First-principles data

* MnInCl6 in C2: r²SCAN+U+rVV10 hole effective mass at 11° from [101] 1.2 mₑ, m$_h$* (∥ b) 2.5 mₑ, hole effective mass at 10° from [10−1] 40 mₑ
* SrNiNpS$_3$ in Cmcm: DFT (r2SCAN) m*$_h$,a 1.2 mₑ, m$_h$* (∥ b) 5.5 mₑ, m*$_h$,∥c 6.4 mₑ
* Pd2OF2 in I41/amd: DFT (r2SCAN) m* of holes parallel to the (001) plane 6.3 mₑ, m*$_h$,∥c 5.4 mₑ
* C$_8$H$_8$CuF$_6$N$_4$Sb in P-1: r²SCAN+rVV10 m*$_h$,∥c 2.1 mₑ
* Ag$_2$Zn$_2$Mo$_3$O$_{12}$ in P1: DFT (r2SCAN) hole effective mass at 4° from [101] 5.9 mₑ, hole effective mass at 18° from [10−1] 8.9 mₑ
* Cs$_2$Ti$_6$O$_{13}$ in C2/m: DFT (r2SCAN) m$_h$* (∥ b) 1.8 mₑ, hole effective mass at 15° from the a axis 5.9 mₑ, hole mass 15° off the ab-plane normal 9.8 mₑ
* AcZnTaO5 in C2/c: DFT (r2SCAN) m$_h$* normal to the bc plane 0.57 mₑ, m$_h$* (∥ b) 1.3 mₑ, m*$_h$,∥c 4.2 mₑ
* K$_3$RuO$_4$F in I4/mcm: DFT (r2SCAN) m* of holes parallel to the (001) plane 40 mₑ
* KRhNpS$_3$ in Cmcm: DFT (r2SCAN) m*$_h$,∥c 2.2 mₑ, m*$_h$,a 2.9 mₑ, m$_h$* (∥ b) 16 mₑ
* C$_{16}$H$_{24}$CaN$_6$O$_{10}$S$_4$ in P-1: r²SCAN+rVV10 valence-band hole effective mass at an angle of 5° to the reciprocal axis a* 15 mₑ
* La$_2$ZnO$_4$ in Pnma: DFT (r2SCAN) m*$_h$,a 1.5 mₑ, m*$_h$,∥c 3.6 mₑ, m$_h$* (∥ b) 7.2 mₑ
* Zn$_2$NiV$_3$O$_8$ in C2: r²SCAN+U m$_h$* (∥ b) 1.9 mₑ, hole effective mass at 11° from the c axis 2.8 mₑ, valence-band hole effective mass at an angle of 11° to the reciprocal axis a* 8.5 mₑ